Simulation summary

1. Cl-terminated Si(111) (one Cl per surface Si atom), one impact of a neutral 25 eV Ar atom, perpendicular incidence, target point 0.1 Å from the highest Si, line 0.10 Å from Cl lying 2.1 Å above the top and 0.10 Å from Si lying at the top, substrate at 0 K: r²SCAN molecular dynamics (remark: not checked against measurements; one trajectory, not a mean) E<sub>kin</sub>(reflected Ar) 0.95 eV, E<sub>out</sub>/E<sub>in</sub> for reflected Ar 3.8 %, polar exit angle θ<sub>f</sub> of scattered Ar, measured from the normal 28 deg, scattering angle of reflected Ar relative to the incident direction 152 deg
2. bare a-InGaZnO<sub>4</sub> surface, one impact of a neutral 15 eV Ar atom, incidence along the normal, b = 1.69 Å to O at the top and b = 0.10 Å to In at depth 1.2 Å below the top, aimed 0.1 Å from the highest In atom, slab at 0 K: r²SCAN molecular dynamics (remark: not checked against measurements; one trajectory, not a mean; a learned potential made the glass) E<sub>kin</sub>(reflected Ar) 5.58 eV, E<sub>out</sub>/E<sub>in</sub> for reflected Ar 37.2 %, polar exit angle θ<sub>f</sub> of scattered Ar, measured from the normal 37 deg, scattering angle of reflected Ar relative to the incident direction 143 deg
3. pristine copper (100) surface, one impact of a neutral 25 eV Ar atom, incidence along the surface normal, lateral distance 0.95 Å to one Cu at the top and 1.75 Å to another Cu at the top, slab temperature 0 K: r²SCAN molecular dynamics (remark: one trajectory, not a mean) E<sub>kin</sub>(reflected Ar) 3.29 eV, E<sub>out</sub>/E<sub>in</sub> for reflected Ar 13.2 %, polar exit angle θ<sub>f</sub> of scattered Ar, measured from the normal 12 deg, scattering angle of reflected Ar relative to the incident direction 168 deg
4. pristine tungsten (110) surface, one impact of a neutral 50 eV Ar atom, approach at 75° from perpendicular, extrapolated incoming path passing two first-layer W atoms at 1.79 and 1.24 Å, target temperature 0 K: r²SCAN molecular dynamics (remark: the error in the total energy is over a tenth of the energy lost; one trajectory, not a mean) E<sub>kin</sub>(reflected Ar) 49.14 eV, E<sub>out</sub>/E<sub>in</sub> for reflected Ar 98.3 %